Q: What does PBE give for trigonal Mg2Hf7Os3Rh6 in No. 164?
A: The crystallographic density Dx is 13.50 g cm⁻³ and the DOS(EF) is 0.49 per eV per atom.

Task: estimate the r2SCAN result for orthorhombic LaCrS3 in No. 63.
Answer: crystallographic density Dx 4.74 g cm⁻³ and cohesive energy of the solid 5.02 eV per atom
When LaCrS3 (monoclinic, P21/c) is measured, the density is 4.22 g/cm³ (single crystal, X-ray density).

Q: What does HSE06 give for kyawthuite (BiSbO4) in C2/c?
A: The calculated E_gap is 4.29 eV.

Task: estimate the r2SCAN+U result for rhombohedral Mn2Cr3MoO8 in No. 166.
Answer: crystallographic density Dx 5.18 g cm⁻³

Task: estimate the r2SCAN+rVV10 result for GaThI in P-3m1.
Answer: crystallographic density Dx 7.88 g cm⁻³, energy relative to competing phases -44 meV/atom, cohesive energy of the solid 4.65 eV per atom and DOS(EF) 0.35 per eV per atom

Q: What does PBE give for tetragonal Hf2ZrO6 in No. 136?
A: The E_form is -3.41 eV per atom.

Task: estimate the r2SCAN result for Rb2ZnSiTe4 in C2.
Answer: net magnetization 0.00 μB per atom

Q: What does r2SCAN+rVV10 give for BiAl2SbO6 in P-1?
A: The net magnetization is 0.00 μB per atom.